AlB7N8 (P-6m2), at 2 GPa by r²SCAN+D3(BJ) → lattice constant a 2.597 Å, lattice constant c 25.57 Å, density 2.387 g/cm³, mean distance to the nearest neighbour 1.499 Å, shortest distance from Al to its first shell of neighbours 1.499 Å, longest distance from Al to its first shell of neighbours 1.499 Å
C11b TaNi<sub>2</sub>, (100)-plane biaxial strain: +2.25%, cell clamped out of plane by EAM (force field) → energy relative to the unstrained cell 9.935 meV/atom, mean in-plane stress, positive in tension 5.432 GPa